Simulation summary

H-covered InP(001)-2×2, neutral B atom on In's site, one H on each dimer, 1.39 nm² cell / r²SCAN+rVV10 (remark: this method missed its lab check) / segregation energy from the tenth atomic layer to the second atomic layer (negative if favourable) -0.21 eV / segregation energy from the tenth atomic layer to the fourth atomic layer (negative if favourable) -0.63 eV / segregation energy from the tenth atomic layer to the sixth atomic layer (negative if favourable) -0.03 eV / segregation energy from the tenth atomic layer to the eighth atomic layer (negative if favourable) -0.19 eV